Computed values

Within GGA-PBEsol, ordered Sr$_{0.5}$Ca$_{0.5}$Cu (space group Amm2) is found to have a ρ(300 K) of 12.3 uOhm cm.
Pb$_{5}$S$_{2}$Se$_{2}$Te (space group R3m) (+1% uniaxial strain along [0001]) was studied in HSE, where its lattice parameter a equals 4.338 Å, its length of lattice vector c equals 53.88 Å, its ρ$_{calc}$ equals 7.860 g cm⁻³, its average nearest-neighbor distance ⟨d$_{NN}$⟩ equals 3.054 Å, its shortest Te–X distance (X in the first shell) equals 3.212 Å and its longest Te bond length in the first coordination shell equals 3.228 Å.
Within HSE, AgInGeTe$_{2}$S$_{2}$ (space group C2) (remark: doubtful: it includes the strain energy of another functional's geometry) is found to have an alloy formation enthalpy from the I-4 parent compounds AgInGeS$_{4}$ and AgInGeTe$_{4}$ of 18.43 meV/atom.
Sr$_{2}$AuO$_{2}$Cl (space group R-3m) was studied in vdW-DF2 (remark: doubtful), where its orientationally averaged effective hole mass (harmonic average) equals 6.737 m_0.
scheelite-type BaWO4 (space group I41/a) was studied in DSH, where its calculated band gap equals 8.25 eV.
Within HSE, In$_{2}$Ga$_{2}$Se$_{3}$S (space group Pm) is found to have an alloy formation enthalpy from the P21/m parent compounds InGaS$_{2}$ and InGaSe$_{2}$ of 1.02 meV/atom.
Within r²SCAN, Pb$_{4}$SnSSe$_{4}$ (space group R3m) is found to have a volume of 28.5 Å³/atom.
MgScCu$_{4}$ intermetallic (space group F-43m) was studied in HSE, where its volume equals 14.8 Å³/atom.
TaNbN (space group P4/nmm) was studied in DFT-LDA, where its bulk modulus equals 286 GPa.
Cs$_{2}$TeCl$_{4}$Br$_{2}$ (space group I4/mmm) was studied in GGA-PBEsol, where its elastic modulus C$_{33}$ equals 16.43 GPa, its elastic modulus C$_{44}$ equals 7.27 GPa, its Voigt-Reuss-Hill Poisson ratio ν$_{VRH}$ equals 0.262, its polycrystalline P-wave velocity equals 2.221 km/s, its transverse elastic wave velocity in the polycrystal equals 1.261 km/s and its Debye temperature from elastic constants equals 130.0 K.
the hafnium zirconium titanium oxide HfZr$_{2}$TiO$_{8}$ (space group Cmm2) was studied in WC, where its calculated band gap equals 2.65 eV.
Within GGA-PBEsol, TiRhAg$_{2}$ intermetallic (space group I4/mmm) is found to have a volume of 15.3 Å³/atom.